Formula, Symmetry, System, Method, Remark, Formation energy [eV]
LiLa2FeO6, "R-3, No. 148", "neutral Fe antisite on the Li site, 40 atoms per supercell, pure elements as reference", DFT (r2SCAN), "not the ground state; doubtful: the run may have ended in a false, metastable or unconverged electronic or spin state", 0.2
sodium yttrium oxide, "C2/c, No. 15", "neutral Y-site vacancy (site 1 of 2), 32 atoms per supercell, pure elements as reference", MACE-MPA-0+D3(BJ) (machine-learned potential), -, 12.6
Cd4HgZnTe6, R3, "neutral Te interstitial, 24-atom cell, from the pure elements", r²SCAN+SOC, doubtful: it includes the strain energy of another functional's geometry, 1.6
Cd2Hg3S3Se2, "Imm2, No. 44", "neutral Li interstitial, 30 atoms per supercell, pure elements as reference", PET-OMAD-S (machine-learned potential), -, -1.2
BaBi4O6Cl2, "I4/mmm, No. 139", "neutral Bi-site vacancy (site 1 of 2), 26 atoms per supercell, pure elements as reference", rVV10, -, 4.6
BaPdSn, "P213, No. 198", "neutral H interstitial, 24 atoms per supercell, pure elements as reference", BLYP, doubtful: it includes the strain energy of another functional's geometry, 0.0
SrLaY2Co, "P4/mmm, No. 123", "neutral Sr-site vacancy, 30 atoms per supercell, pure elements as reference", DFT (r2SCAN), -, 1.1
Rb2PdF2Cl2, "Pmm2, No. 25", "neutral Cl-site vacancy, 28 atoms per supercell, pure elements as reference", DFT-PBEsol, -, 2.6
MgZn2Se3, "I-4m2, No. 119", "neutral Cu interstitial, 30 atoms per supercell, pure elements as reference", r²SCAN+D3(BJ), -, 2.8
CaCoTeO6, P312, "neutral O vacancy, 27-atom cell, from the pure elements", r²SCAN+rVV10, -, 2.1
Au13Ag3, "Amm2, No. 38", "neutral Ag-site vacancy (next to 2 Ag and 10 Au), 32-atom supercell, Au-rich conditions", hybrid DFT (HSE06), doubtful: it includes the strain energy of another functional's geometry, 0.6
TiTaC, "R3m, No. 160", "neutral Ti antisite on the Ta site (site 1 of 2), 24 atoms per supercell, pure elements as reference", hybrid DFT (HSE06), doubtful: it includes the strain energy of another functional's geometry, -0.3